crystal; system; theory; remark; result
a-HfO2 (6.7 OH/nm²); "reaction [C3H4F3S]* + Hf(NMe2)4 → NMe2* + [C3H4F3S]Hf(NMe2)3 (Hf(NMe2)4 = tetrakis(dimethylamido)hafnium) at a full inhibitor layer of CF3C2H4SH (bound by CF3C2H4SH + OH* → C3H4SF3* + H2O; 3.3 per nm²), 1.19 nm² cell"; r2SCAN+rVV10; "not checked against measurements; one patch of a glass that a learned potential made"; "energy change of reaction from isolated reactants to adsorbed products -0.76 eV; overall reaction energy, separated reactants to separated products 0.05 eV"
clean (100)-oriented TiN surface; "reaction [C8H17O3P]H* + MoCl5 → [C8H17O3P]MoCl4* + HCl at a full inhibitor layer of octylphosphonic acid (bound by OctPO3H2 → PC8H18O3* + ½ H2; 5.0 per nm²), less one molecule per cell,, 1.78 nm² cell"; rev-vdW-DF2//r2SCAN+rVV10; not checked against measurements; energy change of reaction from isolated reactants to adsorbed products -0.13 eV
a-SiO2 (4.1 OH/nm²); "reaction C10H23OSi* + H* → C10H24OSi at a full inhibitor layer of (dimethylamino)dimethyl(octyl)silane (bound by SiMe2(nOct)(NMe2) + H* → SiC10H23* + C2H7N; 2.8 per nm²), 1.45 nm² cell"; ωB97M-V//r2SCAN+rVV10; "r2SCAN+rVV10 missed its lab check on layers' densities and losses; one patch of a glass that a learned potential made; the slab has a lower form"; "energy of reaction to the adsorbed products 1.77 eV; reaction energy to the separated products 3.08 eV; desorption energy of the gaseous by-product 1.31 eV"
clean Ru(0001) surface; "reaction Ru(tmm)(CO)3 → C7H5O3Ru* + H* (by C-H scission; Ru(tmm)(CO)3 = tricarbonyl(trimethylenemethane)ruthenium) at a full inhibitor layer of FC6H4NH2 (bound by FC6H4NH2 → C6H5NF* + ½ H2; 2.5 per nm²), 1.57 nm² cell"; optB88-vdW//r2SCAN+rVV10; not checked against measurements; energy change of reaction from isolated reactants to adsorbed products 0.31 eV